Within r2SCAN, Y4In5 in P63/mcm is found to have a CIELAB lightness of 83, an a* (CIELAB colour) of -1, a b* value of 5 and a chroma (C*ab) of 6.